{"formula": "La3FeIn", "sg": "P4mm", "xc": "r2SCAN meta-GGA", "density of states within about 0.2 eV of the Fermi energy [states/eV per atom]": 0.837}
{"formula": "SnPtSSe₃", "sg": "#156", "xc": "optB88-vdW", "density of states within about 0.2 eV of the Fermi energy [states/eV per atom]": 0.142}
{"formula": "NiCuTe", "sg": "#216", "case": "pressure: 15 GPa", "xc": "TM", "density of states within about 0.2 eV of the Fermi energy [states/eV per atom]": 0.423, "average Fermi velocity [10⁵ m/s]": 7.163}
{"formula": "HfZrSiP", "sg": "R3m", "xc": "PBEsol+SOC", "density of states within about 0.2 eV of the Fermi energy [states/eV per atom]": 0.688, "average Fermi velocity [10⁵ m/s]": 2.861}
{"formula": "Zr₂Zn₂GaSn", "sg": "#187", "xc": "optPBE-vdW", "density of states within about 0.2 eV of the Fermi energy [states/eV per atom]": 0.326}
{"formula": "NbAgCu₄", "sg": "#216", "case": "same cell size and shape as NbRuCu₄", "xc": "DFT (PBEsol)", "density of states within about 0.2 eV of the Fermi energy [states/eV per atom]": 0.431}
{"formula": "anti-CdI2-type dititanium oxide", "xc": "HSE12s", "density of states within about 0.2 eV of the Fermi energy [states/eV per atom]": 0.253, "average Fermi velocity [10⁵ m/s]": 5.320}
{"formula": "LaNiO2", "sg": "P4/mmm", "case": "-2% biaxial strain in the (100) plane", "xc": "LDA (VWN)", "density of states within about 0.2 eV of the Fermi energy [states/eV per atom]": 0.309, "average Fermi velocity [10⁵ m/s]": 4.872, "largest local magnetic moment (spin contribution) [Bohr magnetons]": 0.000}
{"formula": "TiNiPd₂", "sg": "#123", "case": "pressure: 6 GPa", "xc": "DFT (PBEsol)", "density of states within about 0.2 eV of the Fermi energy [states/eV per atom]": 0.463, "average Fermi velocity [10⁵ m/s]": 2.197}
{"formula": "Nb6InSn", "sg": "Pm-3", "case": "+1% uniaxial strain along [001]", "xc": "DFT (PBEsol)", "density of states within about 0.2 eV of the Fermi energy [states/eV per atom]": 1.473, "E_strain [meV atom⁻¹]": 0.920, "uniaxial stress (+ tensile, − compressive) [GPa]": 1.519}
{"formula": "CoNiCuSn2", "sg": "P3m1", "case": "+2% biaxial strain in the (11-20) plane", "xc": "DFT (PBEsol)", "density of states within about 0.2 eV of the Fermi energy [states/eV per atom]": 0.581, "E_strain [meV atom⁻¹]": 8.243, "average of the two in-plane principal stresses (tension taken as positive) [GPa]": 4.099}
{"formula": "platinum digermanide (PtGe₂)", "sg": "#225", "case": "same cell size and shape as PtSn₂", "xc": "HSE12s+SOC", "density of states within about 0.2 eV of the Fermi energy [states/eV per atom]": 0.420, "average Fermi velocity [10⁵ m/s]": 7.993}
{"formula": "V₅RuSi₂", "sg": "#115", "case": "same cell size and shape as V₅RuGe₂", "xc": "DFT (PBEsol)", "density of states within about 0.2 eV of the Fermi energy [states/eV per atom]": 0.530}
{"formula": "Cr3Si-type Mo₃Sn", "case": "-1% biaxial strain parallel to (001)", "xc": "LDA (VWN)", "density of states within about 0.2 eV of the Fermi energy [states/eV per atom]": 0.604}
{"formula": "Nb₃Co₂Cu", "sg": "#164", "xc": "DFT (PBEsol)", "density of states within about 0.2 eV of the Fermi energy [states/eV per atom]": 0.835}
{"formula": "Pt₃GeSi₂", "sg": "#21", "xc": "OFR2", "remark": "doubtful", "density of states within about 0.2 eV of the Fermi energy [states/eV per atom]": 0.405}
{"formula": "NbRu3", "sg": "P63/mmc", "xc": "MS0", "density of states within about 0.2 eV of the Fermi energy [states/eV per atom]": 1.350}
{"formula": "LaAu₂B₂C", "sg": "#139", "xc": "r²SCAN+rVV10", "density of states within about 0.2 eV of the Fermi energy [states/eV per atom]": 0.256}
{"formula": "Ba₂RuAgC", "sg": "#123", "xc": "rSCAN", "remark": "doubtful", "density of states within about 0.2 eV of the Fermi energy [states/eV per atom]": 0.555}
{"formula": "CsCl-type NiMn", "case": "under uniaxial strain of +4.5% in the [001] direction", "xc": "LAK", "density of states within about 0.2 eV of the Fermi energy [states/eV per atom]": 0.396, "average Fermi velocity [10⁵ m/s]": 4.895, "spin polarisation in the vicinity of the Fermi level [%]": -24.05, "largest local magnetic moment (spin contribution) [Bohr magnetons]": 3.907, "E_strain [meV atom⁻¹]": 10.19, "uniaxial stress (+ tensile, − compressive) [GPa]": 4.575}
{"formula": "Ag₂RhCu", "sg": "#99", "xc": "DFT (PBEsol)", "density of states within about 0.2 eV of the Fermi energy [states/eV per atom]": 0.966, "average Fermi velocity [10⁵ m/s]": 3.229, "spin polarisation in the vicinity of the Fermi level [%]": -15.38, "G_VRH [GPa]": 47.35, "Young's modulus (Voigt–Reuss–Hill average) [GPa]": 129.1, "elastic constant C11 [GPa]": 219.1}
{"formula": "YRh₂NiB", "sg": "#123", "case": "under uniaxial strain of +1% in the [100] direction", "xc": "HSE06 hybrid DFT", "density of states within about 0.2 eV of the Fermi energy [states/eV per atom]": 0.051, "E_strain [meV atom⁻¹]": 1.180, "uniaxial stress (+ tensile, − compressive) [GPa]": 2.772}
{"formula": "BaAg₅", "sg": "#191", "xc": "DFT-LDA", "density of states within about 0.2 eV of the Fermi energy [states/eV per atom]": 0.479}
{"formula": "B2 cobalt aluminide", "case": "shear strain of +2.4% between the [110] and [001] directions", "xc": "TM", "density of states within about 0.2 eV of the Fermi energy [states/eV per atom]": 0.424, "average Fermi velocity [10⁵ m/s]": 3.061, "E_strain [meV atom⁻¹]": 3.224, "shear component of the stress tensor [GPa]": 3.928}